DFT results

r2SCAN-D4/SMD//B3LYP-D4 run on NH₃-induced Ge-Ge bond breaking in Ge(GeH₃)(OH)₂-GeH₃ (a germanium cluster model) in water, 3 further explicit waters, etchant at 1 mol/L, direct path with no adduct (remark: this method missed its lab check) finished: Gibbs free energy of the reactant complex relative to the separated reactants at 25 °C = 14.0 kJ/mol, ΔG‡ of the first step (concerted Ge–N formation and Ge–Ge cleavage) measured from the separated reactants at 25 °C = 117.5 kJ/mol, relative Gibbs energy ΔG of the intermediate (bond cleaved, incoming group bound to the central atom, 25 °C, separated reactants as zero) = 109.8 kJ/mol, Gibbs free energy of the second transition state (H transfer) relative to the separated reactants at 25 °C = 113.4 kJ/mol, G(product complex) − G(separated reactants) at 25 °C = 22.5 kJ/mol
RPBE on rescaled r2SCAN geometries run on Ag (Fm-3m), free-standing 1.31 nm diameter [100] nanowire, 32 atoms per repeat (remark: not checked against measurements) finished: per-atom excess energy E_exc vs. bulk (0 K) = 0.235 eV per atom, (E − E_bulk)/A at 0 K (A the nominal surface area) = 0.68 J m-2
HSE06 on r2SCAN+rVV10 geometries run on rock salt GaN with Ca on 4.17% of the cation sites and Si on 4.17% of the cation sites, stress-free, one quasi-random Ga44Ca2Si2N48 cell (remark: this method missed its lab check) finished: calculated energy band gap (counting any defect levels) = 1.8 eV
r2SCAN+rVV10 run on amorphous HfO₂ with 6.7 OH/nm², reaction O-H* + HfCl4 → O-HfCl3* + HCl at a full inhibitor layer of ethanol (bound by EtOH + OH* → C2H5O* + H2O; 5.9 per nm²), 1.19 nm² cell (remark: one patch of a glass that a learned potential made) finished: length of the reacting H–Cl bond in the transition-state structure = 1.48 angstrom, length of the reacting Hf–O bond in the transition-state structure = 2.17 angstrom, length of the reacting O–H bond in the transition-state structure = 1.40 angstrom, length of the reacting Hf–Cl bond in the transition-state structure = 3.47 angstrom
LAK with a full core hole on r2SCAN geometries run on amorphous In-Ga-Zn-O (In:Ga:Zn = 5:1:3), mean spectrum of 8 random O atoms, defect-free, quenched sample 1, 1 eV broadening, energy scale calibrated to ZnO's measured peak (remark: such values missed their lab check; a learned potential made the glass) finished: O K-edge absorption threshold (taken at a cross-section of 0.25 Mb) = 531.62 eV, intensity-weighted mean energy of the O K-edge absorption (528–548 eV) = 538.21 eV, photon energy at the only peak of the oxygen K-edge X-ray absorption spectrum = 533.7 eV
DD-RSH-CAM run on ferroelectric LiO₃Ta, Nᵢ (remark: a lower state may be missing; a further charge may be stable; this method missed its lab check) finished: most positive thermodynamically stable charge state = 3 e, lowest value of q among the stable charge states = -3 e
PBE0-D3(BJ)//ωB97X-D3(BJ) run on gas-phase dissociative electron attachment e⁻ + AlMeI → AlI⁻ + CH3 (remark: not checked against measurements) finished: thermochemical threshold Eth(0 K) = 1.03 eV
harmonic transition-state theory on rev-vdW-DF2 run on the reaction RuCl(CO)* → RuCl* + CO* on Al-terminated RuAl(100) precovered with 5.6 C per nm², 1.07 nm² cell (remark: this method missed its lab check on clean surfaces' barriers; the surface itself rearranges; the layer rearranges into a higher form than its reference, and a lower one may exist; the barrier may be too high, as the path starts above the reactants' lowest state; the barrier may be too low, as DFT didn't follow the whole path) finished: log10 kf(200 °C) in s⁻¹ = -3.1, log10 kf(300 °C) in s⁻¹ = -0.3, log10 kf(400 °C) in s⁻¹ = 1.6, log10(k_rev/s⁻¹) at 300 °C, per site at unit coverages = 1.8